Simulation summary

crystal	system	theory	remark	shortest bond from adsorbate O to surface Mo [Å]
SiMe3(OMe) adsorbed on Mo(110), with half a layer of O in threefold hollows (2×1)	molecular adsorption, coverage 0.89 nm⁻²	rev-vdW-DF2	at best metastable, as a reacted form is lower in r2SCAN+rVV10	2.50